{"formula": "GdAu2Mg", "sg": "Fm-3m", "case": "on the lattice of GdAu2Li", "xc": "PET-OMat-S (machine-learned potential)", "polycrystalline longitudinal sound velocity [km s⁻¹]": 2.945, "aggregate shear-wave velocity VS [km s⁻¹]": 1.032, "Debye temperature derived from elastic moduli [K]": 126.6}
{"formula": "YGaO3", "sg": "P4mm", "xc": "rev-vdW-DF2", "remark": "without LO-TO splitting", "highest optical phonon frequency at Γ [1/cm]": 647}
{"formula": "RuPd5", "sg": "C2/m", "xc": "optB88-vdW", "DOS near EF (about ±0.2 eV) [states/eV per atom]": 1.667}
{"formula": "rhombohedral Ba2BiTaO6", "case": "at 4 GPa", "xc": "HSE", "threshold energy for strong absorption (10 per micrometer) [eV]": 4.251, "R(589 nm) [%]": 13.84, "RI at 589 nm": 2.185, "extinction coefficient k at 589 nm": 0.000, "RI at 193 nm": 2.687, "extinction coefficient k at 193 nm": 0.955}
{"formula": "Ga3Sc5N7P", "sg": "P3m1", "xc": "LAK", "calculated band gap Eg [eV]": 0.43}
{"formula": "Al4PAsSb2", "sg": "Cm", "case": "+1.5% uniaxial strain along [001]", "xc": "GGA-PBEsol", "calculated band gap Eg [eV]": 0.79}
{"formula": "CoPdHf3Si4", "sg": "Cm", "xc": "LDA", "DOS near EF (about ±0.2 eV) [states/eV per atom]": 0.493}
{"formula": "PtNi3SiGe", "sg": "P-6m2", "case": "on the lattice of CoNi3SiGe", "xc": "r²SCAN", "⟨dNN⟩ [Å]": 2.287, "average distance from the Pt site to its 11 nearest neighbors [Å]": 2.497}
{"formula": "CTe2", "sg": "Pbcn", "xc": "LDA", "volume per atom [A^3/atom]": 29.1}
{"formula": "LaScAl2O6", "sg": "P-3m1", "case": "+0.5% uniaxial strain along [11-20]", "xc": "GW (G0W0@r²SCAN)", "threshold energy for strong absorption (10 per micrometer) [eV]": 5.879, "R(589 nm) [%]": 9.631, "RI at 589 nm": 1.900, "extinction coefficient k at 589 nm": 0.000, "RI at 193 nm": 2.490, "extinction coefficient k at 193 nm": 0.206}
{"formula": "SnPb5SeTe5", "sg": "Pm", "xc": "PET-OMat-S (machine-learned potential)", "formation energy per atom [eV atom⁻¹]": -0.41}
{"formula": "In3GaO", "sg": "Pm-3m", "case": "on the lattice of Y3GaO", "xc": "GGA-PBEsol", "⟨dNN⟩ [Å]": 2.513, "average distance from the In site to its 2 nearest neighbors [Å]": 2.321}
{"formula": "Pt2Pd3Si4", "sg": "P3m1", "case": "at 5 GPa", "xc": "r²SCAN+D3(BJ)-ATM+SOC", "DOS near EF (about ±0.2 eV) [states/eV per atom]": 0.356}
{"formula": "CaMnPH", "sg": "P6_3mc", "case": "on the lattice of CaZnPH", "xc": "PBEsol+SOC", "magnetization M [μB per atom]": 1.01}
{"formula": "W2Co3PtNi2", "sg": "Pmm2", "xc": "r²SCAN+rVV10", "volume per atom [A^3/atom]": 12.0}
{"formula": "TiIrSi", "sg": "Pnma", "case": "+1% uniaxial strain along [001]", "xc": "MGGAC", "calculated band gap Eg [eV]": 0.00}
{"formula": "HfSn2S2Se4", "sg": "P3m1", "xc": "r²SCAN+D3(BJ)", "calculated lowest direct bandgap [eV]": 1.272}
{"formula": "K2CuAgHf2Se6", "sg": "Amm2", "case": "on the lattice of K2CuAgHf2S6", "xc": "GGA-PBEsol", "remark": "doubtful: the gap is so narrow that the bands may be crossed or inverted", "calculated band gap Eg [eV]": 0.02}
{"formula": "CdHgS2", "sg": "P4/mmm", "xc": "MACE-MPA-0 (machine-learned potential)", "K0 [GPa]": 68}
{"formula": "WMoRu5Ag", "sg": "Amm2", "case": "+2.4% biaxial strain in the (001) plane", "xc": "r²SCAN+rVV10", "remark": "doubtful: the average over energy may be far from the value at the Fermi level itself, and can even change the other way", "DOS near EF (about ±0.2 eV) [states/eV per atom]": 0.759}
{"formula": "C2H8CdN2O4Te2", "sg": "P21/c", "case": "at 8 GPa", "xc": "r²SCAN+rVV10", "calculated band gap Eg [eV]": 2.35}
{"formula": "Au3Ni4", "sg": "C2/m", "case": "no spin", "xc": "LDA (VWN)", "remark": "doubtful: it includes the strain energy of another functional's geometry", "energy with respect to the ferromagnetically initialized state [meV per Ni atom]": -8.28}
{"formula": "In3Ga4AlP8", "sg": "Pm", "xc": "PET-OMAD-S (machine-learned potential)", "volume per atom [A^3/atom]": 22.1}
{"formula": "LaNiRuGe2", "sg": "I-4m2", "xc": "PBEsol+U", "calculated band gap Eg [eV]": 0.00}
{"formula": "Zr6Ge2N", "sg": "P-31m", "case": "-2% biaxial strain in the (11-20) plane", "xc": "PET-MAD-S 1.6 (machine-learned potential)", "volume per atom [A^3/atom]": 20.1}
{"formula": "C6H4S4", "sg": "P2_1/c", "case": "at 3 GPa", "xc": "rVV10", "calculated lowest direct bandgap [eV]": 0.962}
{"formula": "W2Ru2Cu3Ni", "sg": "Fmmm", "xc": "r²SCAN", "DOS near EF (about ±0.4 eV) [states/eV per atom]": 0.706}
{"formula": "Bi2InS4I", "sg": "C2/m", "case": "+3% biaxial strain in the (001) plane", "xc": "r²SCAN50", "calculated band gap Eg [eV]": 4.19}
{"formula": "CuAg7", "sg": "Fm-3m", "case": "+2% biaxial strain in the (100) plane", "xc": "WC", "DOS near EF (about ±0.2 eV) [states/eV per atom]": 0.279}
{"formula": "Ba4SiGe3N8", "sg": "P-4", "xc": "GGA-PBEsol", "hole conductivity effective mass (directional harmonic mean) [m0]": 1.119}
{"formula": "chalcopyrite ZnSiAs2", "sg": "I-42d", "case": "+3.6% uniaxial strain along [001]", "xc": "GGA-PBEsol", "calculated lowest direct bandgap [eV]": 0.980, "experiment": "unstrained ZnSiAs2 (I-42d): smallest direct gap 2.12 eV (300 K, reflectance spectra)"}
{"formula": "InGaSSe", "sg": "Pmn2_1", "case": "-2% biaxial strain in the (001) plane", "xc": "GGA-PBEsol", "remark": "doubtful: it relaxed to a cell whose proportions differ from the given one's by over 8%", "volume per atom [A^3/atom]": 21.9}